formula  case  theory  Hirshfeld partial charge on boron [e]  Hirshfeld charge per Cl atom [e]  Hirshfeld charge on the N,N'-di(propan-2-yl)ethanimidamidato ligand [e]  unpaired spin population on boron from Hirshfeld analysis  Hirshfeld spin population ρ_spin of each Cl  Hirshfeld spin population on the N,N'-diisopropylacetamidinato ligand
gaseous BCl2(iPr-amd)⁺  doublet, cation of: dichloro(N,N'-diisopropylacetamidinato)borane  ωB97X-D3(BJ)  0.14  -0.07  1.01  0.02  0.02  0.94